Crystal	Symmetry	System	Functional	Remark	Result
CaAuAs	P-62m	-	PET-OMAD-S (machine-learned potential)	-	Debye temperature derived from elastic moduli 241.4 K
Cs3Rb2CuBiSb	R3m	at 6 GPa	HSE06	-	unit-cell parameter a 5.903 Å; lattice parameter c 27.16 Å; density 5.859 g/cm^3; mean distance to the closest neighbouring atom 3.113 Å; distance from bismuth to the closest atom in its first coordination shell 2.501 Å; longest Bi–X distance (X = first-shell neighbor) 2.501 Å
rhombohedral Be3Mn4S6Se	R3m	-	PET-OMat-S (machine-learned potential)	-	single-crystal elastic constant C44 17.72 GPa; isotropic Poisson ratio (VRH) 0.305; longitudinal wave speed cL in a polycrystal 5.165 km/s; polycrystalline transverse sound velocity 2.736 km/s; Debye temperature derived from elastic moduli 340.7 K
monoclinic Mo3NbSSe7	Pm	-	rev-vdW-DF2	-	mean atomic volume 20.4 Å^3/atom
orthorhombic RuCrV6	Cmmm	P = 20 GPa	BEEF-vdW	-	calculated band gap 0.00 eV
monoclinic Cd4Te2SSe	Cm	-	HSE06	-	conduction-band effective mass 0.12 m₀
rhombohedral InScNa2Cl6	R3	[1-100] axis strained by +2.25%, remaining dimensions unchanged	MACE-MPA-0 (machine-learned potential)	-	strain energy per atom 1.188 meV atom⁻¹; uniaxial stress (tension positive) 0.577 GPa
triclinic C20H20F6O4PS12	P-1	[010] axis strained uniaxially by +0.75%	r2SCAN+D3(BJ)	-	density of states N(E) averaged over approximately EF ± 0.4 eV 0.068 states/eV per atom
orthorhombic WV2O8	Cmm2	-1% equibiaxial strain in (001)	r2SCAN	-	mean atomic volume 12.8 Å^3/atom
tetragonal CuMgRbTe2	I-4m2	[110] axis strained by +3%, remaining dimensions unchanged	OFR2	-	strain energy per atom 2.975 meV atom⁻¹; uniaxial stress (tension positive) 1.187 GPa
Cu2ZnCdGa2S6	P1	-1.2% biaxial strain in the (001) plane	GW (G₀W₀@PBE)	-	calculated band gap 1.08 eV
cubic SnAg4Sc	F-43m	-	SevenNet-0 (machine-learned potential)	without LO-TO splitting	maximum zone-center phonon frequency (no LO-TO splitting) 262 1/cm